HSE06, corrected for spin-orbit coupling run on CuAlTe2 (copper aluminum ditelluride) (I-42d, no. 122) finished: calculated band gap = 2.0 eV; vs measured: band gap = 2.06 eV (approximate)
PBE0 run on tetragonal PTO finished: calculated band gap = 3.9 eV